When the reaction HCOOH* → HCO* + OH* on Mo(321) precovered with 1.2 C6H6 per nm² (1.67 nm² cell) is calculated with optB88-vdW//rev-vdW-DF2 (remark: the same calculation in rev-vdW-DF2 missed its lab check on clean surfaces' barriers; the clean surface's cell may differ in width), the ETS(covered) − ETS(clean), both relative to the gas phase is -0.10 eV.